Simulation summary

[r2SCAN+rVV10//rev-vdW-DF2] elementary step Rh(CH2CHCH)(CO)2* + * → Rh(CO)2* + CH2CHCH* on Rh(211) (remark: this method puts whole depositions too far uphill; the slab's lower magnetic state isn't used): ΔE_rxn (species adsorbed separately) = -0.12 eV
[LAK on r2SCAN geometries] amorphous In-Zn oxide (In:Zn = 1:2), Zn atom (bonded to 4 O at 1.91 to 2.16 Å), defect-free, quenched sample 1 (remark: such values missed their lab check; a learned potential made the glass): C_Q(⁶⁷Zn) = -17.5 MHz
[harmonic transition-state theory on RPBE//rev-vdW-DF2] breakdown of SiH3SiH already adsorbed on Co/Si-terminated CoSi(100) into SiH3* and SiH*: base-10 logarithm of the forward reaction rate constant in s⁻¹ at 200 °C = 8.6, base-10 logarithm of the forward reaction rate constant in s⁻¹ at 300 °C = 9.3, base-10 logarithm of the forward reaction rate constant in s⁻¹ at 400 °C = 9.9, log10(k_rev/s⁻¹) at 300 °C, per site at unit coverages = 11.6
[transition-state theory on rev-vdW-DF2//r2SCAN+rVV10] clean Cu(111) surface, reaction TaCl5 → TaCl4* + Cl* at a full inhibitor layer of aniline (bound by aniline → C6H6N* + ½ H2; 5.4 per nm²), 1.48 nm² supercell, gas pressure 10 Pa (remark: not checked against measurements; a surface atom is drawn up, over an unknown barrier; from a constrained structure, not a true saddle; its electronic state is in doubt; with estimated vibrations): Arrhenius activation energy for reaction from the adsorbed state (400 °C) = 2.47 eV, log10(k/s⁻¹) from the adsorbed state at 400 °C = -5.7, log10 of the reaction probability at 400 °C = -20.8